With DFT-PBE, we obtain for MgBeS4 in P21/c (remark: doubtful) a hole effective mass (harmonic mean over directions) of 0.507 m_0.